## Ta3B4 (space group Immm), V substituting for Ta (12-fold site), 1 in 15
TM results
density of states within about 0.4 eV of the Fermi level: 0.292 states/eV per atom